Simulation summary

YCoAl5 in P4/mmm; r2SCAN+rVV10; near-Fermi-level density of states (DOS, window half-width ≈ 0.2 eV): 0.253 states/eV per atom
Ti4Zn in I4/mmm; DFT-r2SCAN; near-Fermi-level density of states (DOS, window half-width ≈ 0.2 eV): 1.204 states/eV per atom